Within r²SCAN ΔSCF on r²SCAN+rVV10 geometries, a surface Mg atom (bonded to 3 O, and to F of the adsorbate; 0.6 Å above the adsorbate-free surface's top heavy atom) beside reacted XeF2 (split into Xe (with no bond to the surface) and 2 × F (on Mg)) on MgO(100) (clean surface) (θ = 0.71 nm⁻²) (remark: its lab check passed, but had no case like this; other products may be lower) is found to have a core-level Mg 2p3/2 binding-energy shift (relative to the substrate's own line) of 1.23 eV, an initial-state part of the Mg 2p3/2 shift (relative to the substrate's own line) of 0.81 eV and a final-state (screening) part of the Mg 2p3/2 shift (relative to the substrate's own line) of 0.42 eV.